Simulation summary

- Y₅Sc₃As₄P₄ (C2/m, monoclinic): r2SCAN meta-GGA density 4.668 g/cm³, mean distance to the nearest neighbour 2.786 Å, lattice constant a 13.79 Å, lattice constant b 7.958 Å, lattice constant c 7.953 Å, β of the conventional cell 125.2 °
- Ga2Al2PAs3 (Amm2), Sn substituting for Al (next to 2 As and 2 P), 1 in 8: WC (remark: doubtful: it includes the strain energy of another functional's geometry) substitution energy 1.6 eV
- Mg₂Y₃Au₂AgIn (Amm2, orthorhombic), (110) facet, 7.7 Å thick film: optPBE-vdW work function 3.6 eV
- Ni₈CuSn₂Sb (Cm, monoclinic), neutral Sb-on-Cu antisite defect (SbCu), calculated in a cell of 48 atoms: r²SCAN+SOC density of states within about 0.4 eV of the Fermi level 0.700 states/eV per atom
- Ti8MoSi3C3 (P1), close pair: r2SCAN meta-GGA density of states within about 0.4 eV of the Fermi level 0.510 states/eV per atom
- RbNiBr3 (P63/mmc), neutral F interstitial, 30-atom cell, from the pure elements: DFT (PBEsol) (remark: not the ground state) formation energy -0.9 eV
- NiBi₂F₈ (C2/m, monoclinic): rVV10 (remark: not the ground state) volume 13 Å³ per atom
- LiBH4 phase III, substitutional Zn on the B site, sublattice concentration 1/8: DFT (PBEsol) mean distance from the doped site to its 4 nearest neighbours 1.619 Å
- ScInCrF₆ (C2, monoclinic), (100) facet, 11.6 Å thick film: r2SCAN meta-GGA surface energy 0.3 J/m²
- Ge₂Mg₂S₃Te (Cm, monoclinic): DFT-LDA (remark: doubtful: it includes the strain energy of another functional's geometry) formation energy -0.8 eV per atom
- Y₄Zn₃In (R3̄m, rhombohedral), neutral interstitial He (Heᵢ), calculated in a cell of 32 atoms: SOGGA density of states within about 0.4 eV of the Fermi level 0.751 states/eV per atom
- HfTiMoNi (F4̄3m, cubic), (110) facet, 6.6 Å thick film: HISS work function 4.4 eV
- TiW₇ (P4/mmm, tetragonal), Hf incorporated on the Ti sublattice (HfTi), substitution level 1/4: HSE06 hybrid DFT density of states within about 0.4 eV of the Fermi level 0.342 states/eV per atom
- CoRuNi₂Si₂ (Pmn2₁, orthorhombic): vdW-DF-C09 (remark: doubtful) volume 11 Å³ per atom
- In₆P₃As₂Sb (Pm, monoclinic), neutral native As interstitial (Asᵢ), pure-element reservoirs, 24-atom supercell: r2SCAN meta-GGA formation energy 2.3 eV
- TiTaPtS6 (P1): r²SCAN+D3(BJ) density 5.853 g/cm³, mean distance to the nearest neighbour 2.380 Å, mean distance from Ti to its 6 nearest neighbours 2.449 Å
- Ti₃CuZn₂ (P4/mmm, tetragonal), neutral Cu-on-Zn antisite defect (CuZn), calculated in a cell of 24 atoms: optPBE-vdW density of states within about 0.4 eV of the Fermi level 1.206 states/eV per atom
- ZrAu₂Al₂ (P4/nmm, tetragonal), (100) facet, 8.1 Å thick film: DFT-LDA density of states within about 0.2 eV of the Fermi level 0.653 states/eV per atom
- LiNbO2 (P63/mmc), Cd substituting for Nb, 1 in 8: AM05 (remark: doubtful: it includes the strain energy of another functional's geometry) substitution energy 6.1 eV
- Ca2CuO3 (Immm), Cl substituting for O (next to 2 Cu), 1 in 15: DFT (PBEsol) density of states within about 0.4 eV of the Fermi level 0.156 states/eV per atom
- Mg2GaPN4 (Pmn21): r2SCAN meta-GGA (remark: doubtful) hole mass (harmonic mean over directions) 1.569 m_e
- Ta₃Nb₄ (I4/mmm, tetragonal), (110) facet, 4.6 Å thick film: DFT (PBEsol) surface energy 2.5 J/m²
- La₄PdNi (P4/mcc, tetragonal): HSE06 hybrid DFT density of states within about 0.4 eV of the Fermi level 0.913 states/eV per atom
- InGa₇Te₂Se₆ (P1, triclinic), neutral vacant Ga site (VGa) (site 1 of 7), calculated in a cell of 32 atoms: PBEsol+D3(BJ) (remark: doubtful) net spin moment of the cell 0.002 μB, largest spin moment on one atom 0.000 μB
- TaVMo (P4/nmm, tetragonal), (100) facet, 7.8 Å thick film: HSE06 hybrid DFT (remark: doubtful: it includes the strain energy of another functional's geometry) surface energy 2.9 J/m²
- Y6AsSe5 (C2/m), (010) surface, 18.1 Å film: r²SCAN+SOC density of states within about 0.2 eV of the Fermi level 0.450 states/eV per atom
- TaNbW₁₄ (Cmmm, orthorhombic), neutral Ta-on-W antisite defect (TaW) (site 2 of 6), pure-element reservoirs, 32-atom supercell: DFT (PBEsol) formation energy -0.4 eV
- In₂ScAg₃ (P4/mmm, tetragonal): OFR2 density of states within about 0.4 eV of the Fermi level 0.473 states/eV per atom
- Mg₂La₃Pt₂AuIn (Amm2, orthorhombic), (010) facet, 13.2 Å thick film: HSE06 hybrid DFT density of states within about 0.2 eV of the Fermi level 0.636 states/eV per atom
- NaLaTi₂O₆ (Pmn2₁, orthorhombic), neutral interstitial Li (Liᵢ), pure-element reservoirs, 40-atom supercell: r²SCAN+D3(BJ)-ATM (remark: doubtful: it includes the strain energy of another functional's geometry) formation energy -0.1 eV
- KInCl₃ (R3, rhombohedral): DFT (PBEsol) calculated widest gap near the Fermi level 1.890 eV, calculated gap between filled and empty levels 1.890 eV
- CaPd₃Au₂ (R3̄m, rhombohedral), (0001) facet, 21.0 Å thick film: DFT (PBEsol) work function 3.8 eV